InGaZnO4 (amorphous, low density, 5.53 g/cm³), O atom (neighbours Zn at 1.95 Å (which has 5 O), Zn at 1.97 Å (4 O), In at 2.11 Å (6 O), Zn at 2.30 Å (4 O); 2.5 Å from the defect) at interstitial H (charge -1; as H on metal; nearest metals Zn at 1.7 Å, In at 1.9 Å, Zn at 3.0 Å, Ga at 3.3 Å and Ga at 3.5 Å) | LAK ΔSCF on r2SCAN geometries (remark: not checked against measurements; a learned potential made the glass; usually not the lowest form at this charge; without the cell's charged background, about 0.2 eV higher per unit of positive charge) | XPS chemical shift ΔEb of the O 1s level relative to its mean in the defect-free film: -0.64 eV
amorphous HfO2 on amorphous SiO2, O atom (bonded to 1 Si at 1.62 Å and 2 Hf at 2.18 to 2.21 Å; 0.6 Å into the amorphous SiO2 from the interface) in a stack | r2SCAN ΔSCF on HSE06 geometries (remark: atoms' shifts narrowly missed their lab check; one small model of the interface; includes this model's interface dipole) | O 1s binding energy shift relative to the average inside the amorphous HfO2: 0.80 eV
HfZrO4 (Pc), Ga on Hf's site next to interstitial H, polar orthorhombic phase, Hf and Zr in alternate (001) planes, charge 0, atom: O with 1 Hf at 2.05 Å and 2 Zr at 2.06 to 2.18 Å, 1.8 Å from the defect | PBEsol ΔSCF on r2SCAN geometries (remark: such values missed their lab check) | O 1s BE shift referenced to the same crystallographic site in the pristine host: -0.35 eV | ΔEB(O 1s) relative to the perfect-crystal O site average: -0.12 eV
amorphous oxide with a metal composition of In:Ga:Zn = 3:1:2, O atom (of a hydroxyl; neighbours Zn at 2.02 Å (which has 4 O), In at 2.24 Å (5 O); H at 0.985 Å; 0.98 Å from the defect) at interstitial H (charge -1; as a hydroxyl; nearest metals Zn at 2.4 Å, Zn at 2.4 Å, Zn at 2.6 Å, In at 2.6 Å and In at 2.7 Å) | r2SCAN ΔSCF (remark: a learned potential made the glass; it may ionize in a larger cell; metals trap two of the electrons, and in HSE06 such forms are almost never as stable as charge +1; without the cell's charged background, about 0.2 eV higher per unit of positive charge) | XPS chemical shift ΔEb of the O 1s level relative to its mean in the defect-free film: 0.88 eV